PBEsol ΔSCF on r2SCAN+rVV10 geometries predicts that a surface Co atom (bonded to 9 Co, and to 2 F of the adsorbate; 0.1 Å above the adsorbate-free surface's top heavy atom) beside reacted ClF3 (split into Cl (on Co) and 3 × F (on Co)) on pristine cobalt (0001) substrate (surface coverage 1.19 nm⁻²) (remark: its lab check passed, but had no case like this; its calibration, in a metal, may not carry over; other products may be lower; about the mean of a spin-split line) has a core-level Co 2p3/2 binding energy (from the Fermi level, calibrated to one measured line) of 778.20 eV.
PBEsol ΔSCF on r2SCAN+rVV10 geometries predicts that a Co atom (bonded to 7 C, and to Si of the surface) of intact adsorbed CoCp(CO)2 on bare CoSi2(111), ending in a Si-Co-Si trilayer (coverage 0.91 per nm²) (remark: its lab check passed, but had no case like this; partly dissociated, with a bond stretched by over 18%; its calibration, in a metal, may not carry over; less sure for a transition metal in a compound) has a core-level Co 2p3/2 binding energy (from the Fermi level, calibrated to one measured line) of 779.59 eV.